Q: What does PBEsol ΔSCF on r²SCAN+rVV10 geometries give for an I atom (in I3Si; bonded to Si; one of 2 alike) of reacted SiI4 (split into I3Si (on Hf and O) and I (on Hf)) on hydroxylated monoclinic HfO2(-111), with 2.3 terminal OH and 2.3 bridging OH per nm² (coverage 0.76 per nm²) (remark: not checked against measurements; other products may be lower)?
A: The I 3d5/2 binding energy shift relative to I bonded to Si in gas-phase SiI4 is -0.98 eV.